At the r2SCAN+rVV10 level, Y4SnSbTe2 [P2/m, monoclinic] shows an imaginary dielectric function ε_2 (interband only) at 3 eV of 8.6 and an imaginary dielectric function ε_2 (interband only) at 5 eV of 8.9.

At the r2SCAN level, Ni4Al3Si [R3, rhombohedral] shows an average Bader charge of Ni of -1.48 e, an average Bader charge of Al of 1.95 e and an average Bader charge of Si of 0.07 e.

According to r2SCAN, Sc4PdAu2Zn [R-3m, rhombohedral] has an imaginary dielectric function ε_2 (interband only) at 0.5 eV of 99, an imaginary dielectric function ε_2 (interband only) at 0.75 eV of 35, an imaginary dielectric function ε_2 (interband only) at 1 eV of 16, an imaginary dielectric function ε_2 (interband only) at 1.25 eV of 9.1, an imaginary dielectric function ε_2 (interband only) at 1.5 eV of 8.2 and an imaginary dielectric function ε_2 (interband only) at 2 eV of 7.7.

According to r2SCAN, CaAu3Al7 [R-3c, rhombohedral] has a reflectivity at 450 nm of 60 %, a reflectivity at 550 nm of 56 %, a reflectivity at 633 nm of 58 % and a reflectivity at 650 nm of 57 %.

According to r2SCAN+SOC, In(NH3)F3 [Aem2] has a spin splitting of the valence band of 0.00 meV and a conduction-band spin splitting of 0.00 meV.

According to r2SCAN, Sr3Pt2Au [Cmmm, orthorhombic] has a spectral extent of optical hyperbolicity of 0.00 eV and an average imaginary part of the interband relative permittivity (800–2500 nm) of 8.6.

According to r2SCAN, VCoRuIr [Pmmm, orthorhombic] has a cell volume per atom of 12.8 Å³ per atom.

According to r2SCAN+rVV10, LiUBr6 [C2, monoclinic] has a ΔH_f of -1.50 eV per atom.

According to r2SCAN, Sr2CdUO6 [P21/c, monoclinic] has a density of states effective mass for electrons of 38 m0, a conduction band effective density of states N_c at 300 K of 5.8e+21 per cm³, an energy distance from the lowest conduction band to the next of 0.00 eV, a valence-band hole effective mass of 1.7 m0, a hole density-of-states effective mass of 4.8 m0 and a valence band effective density of states N_v at 300 K of 2.6e+20 per cm³.

At the r2SCAN+rVV10 level, C8H10BrN3O2 [Cc] shows a B_0 of 20 GPa.

At the r2SCAN level, CaCu2Al3 [P6/mmm] shows a bulk resistivity times mean free path along the axis where the product is largest of 15.8 ×10⁻¹⁶ Ω m².

At the r2SCAN+rVV10 shifted to the HSE06 gap level, PoCl [C2/m, monoclinic] shows a long-wavelength refractive index of 3.26, an electronic contribution to the dielectric constant of 10.6, a refractive index at 589 nm of 4.27, an optical anisotropy Δn in the long-wavelength limit of 0.412, a Δn(589 nm) of 1.036 and an energy at which direct absorption first reaches 1 per micrometre of 1.75 eV.